ωB97M-V//ωB97X-D3(BJ) gives the gas-phase reaction AlCl3 + PH3 → Al(PH2)Cl2 + HCl (remark: this method missed its lab check on activation energies; the saddle lies below the separated products) an activation enthalpy at 298 K (from separated reactants, singlet path) of 93.5 kJ/mol. CCSD(T)//ωB97X-D3(BJ) gives the gas-phase reaction SiF4 + CH3CH2OH → SiF3OCH2CH3 + HF (remark: the same calculation in ωB97M-V missed its lab check on activation energies) an activation enthalpy at 298 K (from separated reactants, singlet path) of 82.1 kJ/mol. PBE0-D3(BJ)//ωB97X-D3(BJ) predicts that the gas-phase oxidative addition Rh(EtCp) + H2O → RhH(EtCp)(OH) (remark: the same calculation in ωB97M-V missed its lab check on activation energies) has an activation enthalpy at 298 K (from separated reactants, triplet path) of 34.4 kJ/mol. ωB97M-V//ωB97X-D3(BJ) predicts that the vapor-phase ligand metathesis of SiBr3CH3 with Al(CH3)3 giving SiBr2(CH3)2 and Al(CH3)2Br (remark: not checked against measurements) has an activation enthalpy at 298 K (from separated reactants, singlet path) of 77.8 kJ/mol. PBE0-D3(BJ)//ωB97X-D3(BJ) gives the gas-phase reaction WO(OH)3Cl + H2O → WO(OH)4 + HCl (remark: the same calculation in ωB97M-V missed its lab check on activation energies; the saddle lies below the separated products) an activation enthalpy at 298 K (from separated reactants, singlet path) of -0.9 kJ/mol. PW6B95-D3(BJ)//ωB97X-D3(BJ) gives the gas-phase protolysis SiHCl2OH + H2O → SiHCl(OH)2 + HCl (remark: the same calculation in ωB97M-V missed its lab check on activation energies; part of the path wasn't followed, so the barrier may be higher) an activation enthalpy at 298 K (from separated reactants, singlet path) of 50.9 kJ/mol. PW6B95-D3(BJ)//ωB97X-D3(BJ) predicts that Cu(Me-amd) + Cl → Cu(CH3NC(CH2)NCH3) + HCl in the gas phase (Me-amd: N,N'-dimethylacetamidinate) (remark: the same calculation in ωB97M-V missed its lab check on activation energies; the saddle lies below the separated products) has an activation enthalpy at 298 K (from separated reactants, doublet path) of -30.8 kJ/mol. PW6B95-D3(BJ)//ωB97X-D3(BJ) predicts that the gas-phase reaction between SiH(CH3)3 and GeH2 yielding the insertion product CH3Si(CH3)2GeH3 (remark: the same calculation in ωB97M-V missed its lab check on activation energies; a lower saddle may exist) has an activation enthalpy at 298 K (from separated reactants, singlet path) of -36.3 kJ/mol. PW6B95-D3(BJ)//ωB97X-D3(BJ) (ωB97X-V for some structures) predicts that the vapor-phase ligand metathesis of MoO(CH3)2Cl2 with Al(CH3)3 giving MoO(CH3)3Cl and Al(CH3)2Cl (remark: not checked against measurements) has an activation enthalpy at 298 K (from separated reactants, singlet path) of -34.5 kJ/mol. CCSD(T)//ωB97X-D3(BJ) predicts that the gas-phase protolysis Ta(CH3)3Cl2 + PH3 → Ta(CH3)2(PH2)Cl2 + CH4 (remark: the same calculation in ωB97M-V missed its lab check on activation energies; its basis overbinds saddles with such heavy atoms, so the barrier is probably too low) has an activation enthalpy at 298 K (from separated reactants, singlet path) of 88.5 kJ/mol. ωB97M-V//ωB97X-D3(BJ) (ωB97X-V for some structures) predicts that the gas-phase protolysis Ni(acac)2 + HI → Ni(acac)I + Hacac (Hacac: acetylacetone (enol), acac: acetylacetonate) (remark: this method missed its lab check on activation energies; the saddle lies below the separated products; a ground state's spin is unsure) has an activation enthalpy at 298 K (from separated reactants, triplet path) of -11.7 kJ/mol. ωB97M-V//ωB97X-D3(BJ) gives the gas-phase protolysis MoH2(EtCp)2 + CH3OH → MoH2(CH3O)(EtCp) + EtCpH (EtCpH: 1-ethylcyclopentadiene) (remark: this method missed its lab check on activation energies; part of the path wasn't followed, so the barrier may be higher) an activation enthalpy at 298 K (from separated reactants, singlet path) of 164.8 kJ/mol. r2SCAN-D4//ωB97X-D3(BJ) gives the gas-phase ligand exchange Sn(N(CH3)2)4 + Zn(C2H5)2 → Sn(N(CH3)2)3(C2H5) + Zn(N(CH3)2)(C2H5) (remark: not checked against measurements) an activation enthalpy at 298 K (from separated reactants, singlet path) of -21.7 kJ/mol. ωB97M-V//ωB97X-D3(BJ) predicts that the gas-phase abstraction Ru(CH3)Cp(CO)2 + CH3 → Ru(CH2)Cp(CO)2 + CH4 (remark: this method missed its lab check on activation energies) has an activation enthalpy at 298 K (from separated reactants, doublet path) of 44.2 kJ/mol. PW6B95-D3(BJ)//ωB97X-D3(BJ) gives the gas-phase reaction MoO2Cl2 + HBr → MoO2BrCl + HCl (remark: the same calculation in ωB97M-V missed its lab check on activation energies) an activation enthalpy at 298 K (from separated reactants, singlet path) of 48.8 kJ/mol. PW6B95-D3(BJ)//ωB97X-D3(BJ) gives the vapor-phase protolysis RhCp(CO)2 + PH3 → Rh(PH2)(CO)2 + C5H6 (remark: the same calculation in ωB97M-V missed its lab check on activation energies; the saddle lies below the separated products) an activation enthalpy at 298 K (from separated reactants, singlet path) of 96.2 kJ/mol.